Simulation summary

[r²SCAN] amorphous InGaZnO4 (cooled at 270 K/ps), 13 non-hydroxyl O atoms (those within 4 Å of the defect) at interstitial H (charge +1; as a hydroxyl; nearest metals Zn at 2.4 Å, Zn at 2.5 Å, Ga at 2.6 Å, In at 2.8 Å and Zn at 2.8 Å) (remark: not checked against measurements; a learned potential made the glass; includes a lasting rearrangement of the glass; without the cell's charged background, about 0.2 eV higher per unit of positive charge): average defect-induced change in the initial-state O 1s binding energy of the same atoms = -0.01 eV